Calculated properties

| compound | case | functional | remark | result |
|---|---|---|---|---|
| O₂Si-back-bonded Si dangling bond near the SiO2/Si(110) interface | 1.4 Å into the amorphous SiO2 from interface 1, total charge 0, reaction: Si• + H2O → Si-OH + H | r²SCAN+rVV10 | one path at one site in one model; the released atom ends up bonded, not free; an end point may not be fully relaxed; more than one step, with one saddle converged; not checked against measurements | activation energy of the reverse reaction 1.05 eV |
| a C dangling bond (backed by three C, a C on a Si site of the top layer) near the interface of SiO2 on the polar faces of 4H-SiC (model 4) | 0.9 Å into the 4H-SiC from interface 1, the Si face, (0001), of 4H-SiC against SiO2, total charge 0, reaction: C-H → bare C + H on a nearby anion | RPBE | one path at one site in one model; the products have a lower arrangement; the same calculation in HSE06 missed its lab check | activation energy of the reverse reaction 0.20 eV; total-energy change from initial to final state 3.62 eV |
| O vacancy near the amorphous HfO2/amorphous InGaZnO4 interface | 0.7 Å into the amorphous HfO2 from interface 2, total charge +2, reaction: H in the O vacancy + H on a nearby anion → the vacancy + H2 | r2SCAN | one path at one site in one model; not checked against measurements | activation energy of the reverse reaction 0.32 eV |
| fluorine-terminated silicon (111) with one Si-F bond per top-layer atom | etch step (*Si)2SiF2 + HCl(g) → (*Si)SiClF2 + *SiH (HCl breaking the Si-Si back bond; once the site has reacted with 1 F2), 1.15 nm² supercell | RPBE//r²SCAN+rVV10 | r2SCAN+rVV10 missed its lab check on barriers; an adsorbed atom starts beneath the surface; other bonds change too | activation energy of the reverse reaction 2.01 eV |
| amorphous SiO2 bearing 1.4 free OH groups per nm² | ligand transfer O* + Htfac → O-H* + tfac* (tfac = trifluoroacetylacetonate), which hands tfac to a top Si atom (originally bonded to 4 O), surface unit cell of 1.45 nm² | HSE06-D3(BJ)//r²SCAN+rVV10 | not checked against measurements; one patch of a glass that a learned potential made; other bonds change too; the site is in a strained three-membered ring; the surface is metastable, as it has a lower form | Ea,rev 1.53 eV |
| (100) surface of Si0.5Ge0.5 in the 2×1 reconstruction with one Cl at each end of every dimer | etch step (*Ge)SiCl3 + *Ge-Cl → *Ge-*Ge + SiCl4(g), where the two that stay were already bonded before the step (SiCl4 leaving, with a neighbour's Cl; once the site has reacted with 2 HCl), Si center with bond distances of 2.03, 2.03 and 2.04 Å to Cl and 2.43 Å to Ge before reaction, 2.43 Å bond cleaved, 1.22 nm² simulation cell | rev-vdW-DF2//r²SCAN+rVV10 | r2SCAN+rVV10 missed its lab check on barriers; includes the strain of a crowded layer; may include the relief of strain in an etched pit; one random arrangement of the alloy | reverse activation barrier with respect to the adsorbed final state 0.84 eV |
| β-Si3N4(0001) with 6.0 NH2 and 6.0 NH per nm² | etch step (*N)2(*NH)SiF + CH2F2(g) → (*N)2SiF2 + *NH(CH2F) (CH2F2 breaking the Si-N back bond (to *NH)), 1.50 nm² cell | RPBE//r²SCAN+rVV10 | r2SCAN+rVV10 missed its lab check on barriers; other bonds change too | Ea,rev 1.79 eV |
| hydroxylated α-Al2O3(0001), with 15.3 bridging OH per nm² | reaction O-H* + W(NtBu)2(NMe2)2 → O-W(NtBu)2(NMe2)* + HNMe2 (first ligand exchange), 1.37 nm² cell | ωB97M-V//r²SCAN+rVV10 | r2SCAN+rVV10 missed its lab check on barriers; a lower path may exist; other bonds change too | Eb,rev referenced to the adsorbed products 0.59 eV |
| O vacancy near the amorphous Al2O3/amorphous In3GaZn2O8 interface | 1.7 Å into the amorphous In3GaZn2O8 from interface 2, total charge +2, reaction: H in the O vacancy + H on a nearby anion → the vacancy + H2 | HSE06 | one path at one site in one model; may include a change elsewhere in the stack; the products have a lower arrangement; not checked against measurements | activation energy of the reverse reaction 0.06 eV; total-energy change from initial to final state 1.35 eV |
| dangling bond on an N atom bonded to two Si and one Ga, near Si3N4/polar-GaN interfaces | 1.3 Å into the amorphous Si3N4 from interface 1, the Ga face, (0001), of GaN against Si3N4, total charge 0, reaction: N• + H2 → N-H + H | RPBE | one path at one site in one model; the H2 is bound to the site; the released atom ends up bonded, not free; a doubtful saddle; no saddle lies above both ends; not checked against measurements | activation energy of the reverse reaction 0.44 eV |
| a Si dangling bond (backed by one Ge, one O and one Si) near the interface of HfO2/SiO2 on Si0.75Ge0.25(001) strained to Si | 0.6 Å into the Si0.75Ge0.25 from interface 1, the upper (001) face of Si0.75Ge0.25 against SiO2, total charge +1, reaction: Si-H + H on an anion → bare Si + H2 | r2SCAN | one path at one site in one model; the same calculation in HSE06 missed its lab check | activation energy of the reverse reaction 0.30 eV |
| As_2O≡Ga• centre near the interface of Al2O3 on cation-terminated In0.5Ga0.5As(001) | 0.5 Å into the In0.5Ga0.5As from interface 2, the lower cation-terminated (001) face of In0.5Ga0.5As against Al2O3, total charge 0, reaction: Ga-H + H2O → Ga-OH + H2 | HSE06 | one path at one site in one model; an end point may not be fully relaxed; more than one step, with one saddle converged; the path dips below its end; the products have a lower arrangement; not checked against measurements | activation energy of the reverse reaction 0.39 eV |
| Si(001)/Si4O5N2 interface | Si dangling bond (backed by three Si, a centre of the Pb family) near the interface, 0.9 Å into the Si from interface 1, total charge 0, reaction: Si• + H2 → Si-H + H | r2SCAN | one path at one site in one model; the released atom ends up bonded, not free; the same calculation in HSE06 missed its lab check | activation energy of the reverse reaction 0.30 eV |
| bare bixbyite In2O3(111) | reaction Hf(NMe2)4 → Hf(NMe2)3* + NMe2* (dissociative adsorption), surface cell area 1.78 nm² | RPBE//r²SCAN+rVV10 | r2SCAN+rVV10 missed its lab check on barriers; a higher saddle may lie on the way; charge probably enters the slab's conduction band, so it's sensitive to the k-mesh and method; the saddle covers only a later part of the step | reverse reaction barrier 0.60 eV |
| an O vacancy near the interface of amorphous Al2O3 on bixbyite In2O3(001) | 2.4 Å into the bixbyite In2O3 from interface 1, total charge 0, reaction: the O vacancy + H2 → 2 H on its cations | HISS | one path at one site in one model; the products have a lower arrangement; not checked against measurements | activation energy of the reverse reaction 1.55 eV; total-energy change from initial to final state -1.15 eV |
| hydroxylated wurtzite ZnO(0001), with 5.6 bridging OH per nm² | etch step *Zn + *OH + HF(g) → *Zn-F + H2O(g) (HF turning OH into H2O), surface unit cell of 1.08 nm² | r²SCAN+rVV10 | not checked against measurements; a higher saddle may lie on the way; the polar slab has an unscreened field; the product is barely a minimum; the saddle covers only a later part of the step; the saddle covers only part of the step | reverse barrier height referenced to the adsorbed products 0.03 eV |
| a Si dangling bond (backed by three Si) near the interface of HfO2/SiO2 on Si(001) | 0.6 Å into the Si from interface 4, the lower (001) face of Si against SiO2, total charge 0, reaction: Si-H + H2O → Si-OH + H2 | HSE06 | one path at one site in one model; an end point may not be fully relaxed; more than one step, with one saddle converged; the products have a lower arrangement; not checked against measurements | activation energy of the reverse reaction 1.71 eV |
| an O vacancy near the interface of amorphous HfO2 on amorphous InGa3Zn2O8 | 0.7 Å into the amorphous InGa3Zn2O8 from interface 1, total charge 0, reaction: the O vacancy + H2 → 2 H on its cations | HSE06 | one path at one site in one model; an end point may not be fully relaxed; may include a change elsewhere in the stack; the products have a lower arrangement; not checked against measurements | activation energy of the reverse reaction 0.45 eV; total-energy change from initial to final state 0.99 eV |
| O vacancy near the amorphous Al2O3/β-Ga2O3(-201) interface | 5.0 Å into the amorphous Al2O3 from interface 1, total charge +1, reaction: H in the O vacancy → the vacancy + H on a nearby anion | HSE06 | one path at one site in one model; not checked against measurements | activation energy of the reverse reaction 0.65 eV |
| O vacancy near the interface of amorphous HfO2 on monolayer WS2 | 3.2 Å into the amorphous HfO2 from interface 1, total charge +1, reaction: H in the O vacancy → the vacancy + H on a nearby anion | r²SCAN+rVV10 | one path at one site in one model; the products have a lower arrangement; not checked against measurements | activation energy of the reverse reaction 0.42 eV; total-energy change from initial to final state 2.04 eV |
| bare (001) surface of monoclinic HfO2 | etch step *Hf + *OH + HBr(g) → *Hf-Br + H2O(g) (HBr turning OH into H2O; once the site has reacted with 1 HBr), surface unit cell of 1.06 nm² | ωB97M-V//r²SCAN+rVV10 | not checked against measurements; a higher saddle may lie on the way; a lower path may exist; the reference surface relaxed to a lower form; the saddle covers only a later part of the step; the saddle covers only part of the step; the surface is metastable, as it has a lower form | reverse barrier height referenced to the adsorbed products 0.40 eV |
| chlorinated rutile TiO2(110), with 2.6 terminal Cl and 2.6 bridging Cl per nm² | etch step *TiCl2 + *O + HF(g) + HF(g) → *TiCl2-F + *O-H + HF(g) (HF splitting its H-F bond over TiCl2 and O, with a second HF as the proton's relay), at a site where one Ti atom starts bonded to O at 1.83, O at 1.84, O at 1.96, O at 2.01, Cl at 2.47, Cl at 2.50 Å, 1.15 nm² cell | RPBE//r²SCAN+rVV10 | not checked against measurements; a barrierless path may exist; a higher saddle may lie on the way; includes the strain of a crowded layer; other bonds change too; sensitive to the slab's thickness; the barrier may be largely the molecule's release from another site; the product isn't quite the equation's; the saddle covers only a later part of the step; the saddle covers only part of the step | reverse barrier height referenced to the adsorbed products 0.92 eV |
| O vacancy near the amorphous Al2O3/amorphous InGaZnO4 interface | 0.4 Å into the amorphous Al2O3 from interface 2, total charge 0, reaction: the O vacancy + H2 → 2 H on its cations | RPBE | one path at one site in one model; the H2 is bound to the site; not checked against measurements | activation energy of the reverse reaction 1.09 eV |
| Si dangling bond back-bonded to three O atoms near the interface of SiO2 on Si0.75Ge0.25(001) strained to Si | 3.6 Å into the amorphous SiO2 from interface 2, total charge 0, reaction: Si-H + HF → Si-F + H2 | HISS | one path at one site in one model; the products have a lower arrangement; not checked against measurements | activation energy of the reverse reaction 2.77 eV; total-energy change from initial to final state -0.90 eV |